Simulation summary

With DFT (PBE), we obtain for the (010) facet of chalcostibite copper antimony disulphide (7.7 Å film) an IP of 5.1 eV. As measured, CuSbS2 (Pnma) has an ionisation energy of 4.98 eV (thermally treated, after in vacuo surface cleaning, residual Na and oxide, XPS).

With HSE06@PBE, we obtain for a sheet of BiSbTe3 in R3m (1 layer) (remark: doubtful) an IP of 5.2 eV.